DFT results

rVV10 gives V₃WS₄Te₄ (P3m1, #156) a lattice constant a of 3.379 angstrom and a unit-cell edge length c of 26.54 angstrom.
SevenNet-0 (machine-learned potential) predicts that the (100) surface plane of rutile (TiO₂) (slab thickness = 9.2 Å) has an E_surf of 0.6 J m-2. As measured, TiO2 (rutile, P42/mnm) has a mean surface energy of 2.2 J/m² (calorimetry).
PBE gives the O(N) defect (next to 3 Hf, 2 Ti and 1 Zr) in TiZrHf₂N₄ (P2/m, #10) (6.25% O doping) a density of states within about 0.4 eV of the Fermi energy of 0.366 states/eV per atom.
PBEsol predicts that the Zr(Hf) defect in C11b CuHf₂ (substituted fraction x = 1/18) (remark: doubtful: it includes the strain energy of another functional's geometry) has a substitutional energy of 0.0 eV.
B3LYP predicts that Ge₃N₄ (P31c, #159) has a calculated energy gap of 4.5 eV.
LDA predicts that the (010) surface plane of ordered GeSe₀.₅Te₀.₅ (Cm, #8) (slab thickness = 4.0 Å) has a VBM depth below vacuum of 5.1 eV.
AM05 gives the Au(Pb) defect in clausthalite (PbSe) (substituted fraction x = 1/16) (remark: doubtful: it includes the strain energy of another functional's geometry) a substitutional energy of 2.3 eV.
PBEsol predicts that a neutral Ni-on-Co antisite in CoNiAl2 (P21) (32-atom cell, from the pure elements) has an E_f of -0.4 eV.